DFT results

Task: estimate the DFT (r2SCAN) result for the (110) surface of CoCr2Se4 (space group C2/m) (6.8 Å film).
Answer: density of states within about 0.2 eV of the Fermi energy 0.271 states/eV per atom, DOS spin polarization near EF 88.95 % and maximum site-projected spin moment 3.148 Bohr magnetons

Task: estimate the mTASK result for the (100) face of Au2RhY (space group I4/mmm) (6.0 Å slab).
Answer: density of states within about 0.2 eV of the Fermi energy 0.605 states/eV per atom